First-principles data

formula & symmetry & case & functional & result \\
\hline
MgZnSe$_{2}$ & P3m1 & (0001) in-plane biaxial strain of -1% & DFT (PBE) & theoretical smallest direct gap 1.704 eV \\
cubic Laves phase LaAl2 & Fd-3m & - & SCAN & volume 22.3 Å³ per atom \\